DFT results

| Compound | Symmetry | Method | Result |
|---|---|---|---|
| C$_{15}$H$_{9}$Br$_{3}$N$_{2}$O$_{4}$S | P-1 | r2SCAN+rVV10 shifted to the HSE06 gap | direct optical absorption onset E$_{onset}$ at 1 μm⁻¹ 3.42 eV; calculated absorption onset energy minus bandgap 0.01 eV; direct optical absorption onset E$_{onset}$ at 10 μm⁻¹ 3.46 eV; linear absorption coefficient (direct transitions, 589 nm) 0.00 per μm; theoretical maximum power conversion efficiency of a 0.5 μm thick solar cell from direct absorption 1.6 % |
| Zr-Co-Ga compound Zr$_{5}$Co$_{2}$Ga | I4/mcm | DFT (r2SCAN) | Zr 4d projected DOS at the Fermi level (states/eV per Zr atom) 0.85; Co 3d projected DOS at the Fermi level (states/eV per Co atom) 0.69; Ga 4s projected DOS at the Fermi level (states/eV per Ga atom) 0.028; Ga 4p projected DOS at the Fermi level (states/eV per Ga atom) 0.29 |
| potassium mercury gold chloride K$_{2}$HgAuCl$_{6}$ | C2/m | r2SCAN+rVV10 | density-of-states mass of conduction electrons 11 m_e; effective density of states at the conduction band edge at room temperature 8.6e+20 per cm³; energy offset of the next same-spin conduction band 1.11 eV; m$_{h}$ 7.6 m_e; density-of-states mass m$_{d}$* for holes 7.0 m_e; effective DOS N$_{v}$ (T = 300 K) 4.7e+20 per cm³ |
| TiNbP$_{3}$O$_{12}$ | R3c | DFT (r2SCAN) | formation energy -2.71 eV/atom |